1. amorphous SiO2 with 4.1 OH per nm², reaction [C11H19O2]* + RuO4 → [C11H19O2]O2RuO2* at a full inhibitor layer of 2,2,6,6-tetramethyl-3,5-heptanedione (enol) (bound by Hthd + OH* → C11H19O2* + H2O; 1.4 per nm²), less one molecule per cell,, 1.45 nm² cell, gas at 10 Pa: transition-state theory on optB88-vdW//r2SCAN+rVV10 (remark: not checked against measurements; an unconfirmed saddle; one patch of a glass that a learned potential made; other bonds change too; the slab has a lower form; with estimated vibrations) log10 of the reverse rate constant in s⁻¹ (250 °C) 2.7
2. dissociation of adsorbed Si₂H₆ into 2 adsorbed SiH₃ on Mo(110) at an O precoverage of 8.0 nm⁻², 1.12 nm² cell: rev-vdW-DF2 (remark: this method missed its lab check on clean surfaces' barriers; the layer rearranges into a higher form than its reference, and a lower one may exist; an adsorbate has partly split; an adsorbed state may be short-lived; it may split as it lands) activation barrier from the adsorbed reactant 0.55 eV
3. amorphous InGaZnO4 (cooled at 270 K/ps), O atom (neighbours Zn at 1.93 Å (which has 4 O), Zn at 1.98 Å (5 O), Ga at 2.07 Å (6 O), In at 2.11 Å (6 O)), defect-free, quenched sample 1, 1 eV broadening, energy scale calibrated to ZnO's measured peak: r2SCAN with a full core hole (remark: not checked against measurements; a learned potential made the glass) peak cross-section of the O K-edge absorption (1st of 3 peaks) 1.25 Mb, peak cross-section of the O K-edge absorption (2nd of 3 peaks) 0.67 Mb, peak cross-section of the O K-edge absorption (3rd of 3 peaks) 0.65 Mb
4. amorphous HfO2 with 6.7 OH per nm², reaction O-H* + Hf(NEtMe)4 → O-Hf(NEtMe)3* + HNEtMe (Hf(NEtMe)4 = tetrakis(ethylmethylamido)hafnium) at a full inhibitor layer of (dimethylamino)trimethylsilane (bound by SiMe3(NMe2) + H* → SiC3H9* + C2H7N; 2.5 per nm²), 1.19 nm² cell, gas at 10 Pa: transition-state theory on r2SCAN+rVV10 (remark: not checked against measurements; a surface atom is drawn up, over an unknown barrier; from a constrained structure, not a true saddle; one patch of a glass that a learned potential made; other bonds change too; the top may be a constrained point on the way into the layer; with estimated vibrations) log10 of the net rate per site in s⁻¹, ignoring competing reactions (150 °C) -15.4, log10 of the net rate per site in s⁻¹, ignoring competing reactions (250 °C) -13.9, log10 of the net rate per site in s⁻¹, ignoring competing reactions (350 °C) -12.8
5. Si(100)-(2×1) with the dangling bond of every dimer atom saturated by one H, reacted C2H2 (inserted into a surface Si-Si bond), coverage 0.85 per nm²: r2SCAN on r2SCAN+rVV10 geometries (remark: other products may be lower) shift of the vacuum level by the adsorbate (relative to the adsorbate-free surface) -0.20 eV
6. reaction Ru(dmbd)(CO)3* + O* → Ru(CO)3* + CH3C(CH2)C(CH2)(CH3)O* on Ru(0001), dmbd: 2,3-dimethylbutadiene: harmonic transition-state theory on RPBE//rev-vdW-DF2 (remark: a ligand is bound by another atom than usual; only an estimate, as no saddle converged) log10 of the forward rate constant in s⁻¹ (200 °C, per site at unit coverages) -12.4, log10 of the forward rate constant in s⁻¹ (300 °C, per site at unit coverages) -7.7, log10 of the forward rate constant in s⁻¹ (400 °C, per site at unit coverages) -4.4
7. OH-terminated amorphous Al₂O₃ (7.2 OH nm⁻²), 1-hexene adsorbed, 1.11 nm² cell: HSE06-D3(BJ)//r2SCAN+rVV10 (remark: not checked against measurements; one patch of a glass that a learned potential made; the slab has a lower form) molecular adsorption energy (negative if bound) -0.85 eV
8. rutile TiO₂, Ta_Ti: DD-RSH-CAM (remark: this method missed its lab check on levels) emission width at 300 K (hole capture at charge 0) 0.69 eV
9. interstitial H in amorphous In-Zn oxide (In:Zn = 1:3), 153-atom sample no. 3: DFT-r2SCAN (remark: a learned potential made the glass; not checked against measurements) mean energy over all O sites, relative to the most stable form found (charge +1) 1.24 eV, standard deviation of the energy over all O sites (charge +1) 0.40 eV
10. layered hexagonal Al₀.₇₅Sc₀.₂₅N doped with 8.33 cat% Ga, held flat, clamped to the wurtzite phase's (0001) plane at 0% biaxial strain, one quasi-random Al32Sc12Ga4N48 cell: r2SCAN+rVV10 effective coordination number of N 3.5, mean bond length of N 1.883 Å
11. h-BN [P6₃/mmc], Se_N: DD-RSH-CAM (remark: this method missed its lab check on levels) emission width at 300 K (hole capture at charge 0) 0.61 eV
12. beta-Si₃N₄, P_Si-C_N, charge +1, spin 1/2, on the N site with 3 Si at a mean 1.73 Å, about Cs symmetry, nucleus: N with 3 Si at 1.73 Å, 2.88 Å from the atom with the most spin, mean of 2 alike: r2SCAN on HSE06 geometries (remark: in a test radical the isotropic part was over 25% off the all-electron value) isotropic ¹⁴N hyperfine coupling a 1.41 MHz, axial ¹⁴N hyperfine coupling b (A∥ = a + 2b) 0.86 MHz